We ran r2SCAN+rVV10 on Mg<sub>2</sub>BeC<sub>3</sub>N<sub>6</sub> [#7] and found that its mean atomic volume is 10.1 Å³ per atom. We ran r2SCAN on a (110) slab of iron silicide (FeSi<sub>2</sub>) [#225] (remark: perhaps lowered by a distortion) and found that its surface energy γ is 1.54 J/m2. When molybdenum germanide (Mo<sub>3</sub>Ge<sub>2</sub>) [#12] is calculated with r2SCAN, the ρ is 9.52 g/cc, the decomposition energy ΔE<sub>d</sub> (compound minus competing phases) is 93 meV atom⁻¹, the E<sub>coh</sub> per atom is 4.99 eV per atom and the DOS at the Fermi level is 0.54 per eV per atom. We ran r2SCAN on potassium iron telluride (K<sub>4</sub>FeTe<sub>3</sub>) [#62] and found that its heat of formation is -0.96 eV per atom.